| formula | space group | theory | shear modulus [GPa] | elastic modulus [GPa] |
|---|---|---|---|---|
| Ba3Cu2O5 | Immm | r2SCAN+U | 47 | 121 |
| 3R-TaS2 | R3m | r2SCAN+rVV10 | 32 | 81 |